Calculated properties

Crystal & Symmetry & Functional & Volume after relaxation with a machine learning potential [A^3/atom] & Formation energy ΔE$_{f}$ with structures relaxed and evaluated by a machine-learned interatomic potential [eV/atom] & ML-potential decomposition energy (negative if stable, all structures relaxed with the same potential) [meV per atom] \\
\hline
FeTh$_{2}$LaSb$_{6}$ & C2, monoclinic & the learned potential PET-OMATPES, at its own relaxed structure and not DFT's & 28.45 & -0.816 & 60 \\
TiPt$_{3}$Te$_{6}$ & P$\bar{3}$1c, trigonal & the learned potential PET-MAD, at its own relaxed structure and not DFT's & 24.26 & -0.508 & 80 \\
V$_{2}$LiTe$_{2}$I & Ama2, orthorhombic & the learned potential PET-OMATPES, at its own relaxed structure and not DFT's & 24.64 & -0.732 & 121 \\
Co$_{2}$Cu$_{2}$O$_{5}$ & C2/m, monoclinic & the learned potential PET-OMATPES, at its own relaxed structure and not DFT's & 11.92 & -0.954 & 112 \\